When tetragonal AgScZr$_{2}$ (P4mm) is calculated with HSE06, the computed band-gap energy is 0.00 eV. When tetragonal zirconium diselenide (ZrSe$_{2}$) (I$\bar{4}$2d) is calculated with HSE06, the computed band-gap energy is 2.41 eV. Measurements on ZrSe2 (1T, P-3m1) find a band gap of 1.1 eV. When orthorhombic Y$_{2}$SSe$_{2}$ (Immm) (biaxial ε$_{∥}$ = +3%, (100) plane) is calculated with PBEsol on HSE06 bands + SOC, the directionally averaged electron mobility at 300 K is 43.56 cm2/V·s, the average electron mobility in the strained plane at 300 K is 29.55 cm2/V·s, the out-of-plane electron mobility at 300 K under in-plane strain is 71.56 cm2/V·s, the hole mobility μ$_{h}$ at 300 K (averaged over directions) is 49.06 cm2/V·s, the average hole drift mobility in the plane of strain at 300 K is 33.09 cm2/V·s and the μ$_{h}$ (300 K, perpendicular to the strained plane) is 80.99 cm2/V·s. When orthorhombic Ga$_{5}$AlN$_{6}$ (Cmmm) is calculated with mTASK (remark: doubtful), the directional harmonic mean hole mass ⟨1/m$_{h}$*⟩⁻¹ is 0.602 m0. We ran HSE06 on HgAl4Sb4S (R3m) and found that its computed band-gap energy is 1.02 eV. When tetragonal NbRh$_{2}$Al$_{3}$ (P4/mmm) (biaxial ε$_{∥}$ = +2%, (001) plane) is calculated with HSE06, the lowest q = 0 optical phonon frequency ν$_{opt}$ (minus sign if imaginary) is 111.2 cm^-1. We ran PBEsol on tetragonal Mg$_{4}$Cu$_{4}$As$_{3}$P (I4mm) and found that its average volume per atom is 15.9 A^3/atom. We ran rVV10 on AsScSeTe2 (R-3m) and found that its lowest q = 0 optical phonon frequency ν$_{opt}$ (minus sign if imaginary) is 18.35 cm^-1. When monoclinic PbSiO$_{4}$ (P2/c) is calculated with PBEsol, the Voigt–Reuss–Hill shear modulus is 82.04 GPa, the Young's modulus (Voigt–Reuss–Hill average) is 214.3 GPa, the Poisson's ratio (Voigt–Reuss–Hill average) is 0.306, the aggregate compressional wave velocity V$_{P}$ is 6.107 km/s, the S-wave velocity of the polycrystalline material is 3.230 km/s and the Debye temperature Θ$_{D}$ from the average sound velocity is 490.4 K. We ran PBEsol on Mg3Cu2Se5 (R-3m) and found that its average volume per atom is 18.7 A^3/atom. When tetragonal CuGaAl (I4mm) is calculated with PBEsol (remark: without LO-TO splitting), the highest phonon wavenumber at q = 0 (without LO–TO splitting) is 248 cm^-1. We ran PBEsol on rhombohedral Al$_{5}$P$_{4}$Sb (R3m) and found that its lowest q = 0 optical phonon frequency ν$_{opt}$ (minus sign if imaginary) is 47.46 cm^-1, its mean phonon thermal conductivity κ$_{ph}$ at a temperature of 300 K is 25.65 W/(m K), its κ$_{ph}$(300 K) perpendicular to the c axis is 34.02 W/(m K) and its average κ$_{L}$ at 300 K (isotopically pure) is 25.81 W/(m K).